First-principles data

compound  symmetry  theory  smallest direct quasiparticle gap from G0W0 on top of r2SCAN [eV]  Eg,dir − Eg (G0W0 on r2SCAN) [eV]
Na₂Se₂O₇  P-1, no. 2  G₀W₀@r²SCAN  7.15  0.05